DFT results

ordered Hf0.25Zr0.75S0.25Te1.75 [P3m1, no. 156]
functional: DFT-PBEsol
remark: doubtful: it includes the strain energy of another functional's geometry
heat of formation: -0.94 eV/atom

ordered Hg0.6Zn0.4Te [Cm, no. 8]
functional: DFT-PBEsol
volume per atom: 31.7 Å³ per atom

ZrSSe [Pmn21]
functional: HSE06+D3(BJ)
heat of formation: -1.70 eV/atom

NbAu [P4/mmm, no. 123], (001) biaxial strain, ε = +1%
functional: PET-OMat-S (machine-learned potential)
energy difference ΔE with respect to the unstrained lattice: 2.510 meV atom⁻¹
mean in-plane stress σ_∥ (positive = tensile): 2.321 GPa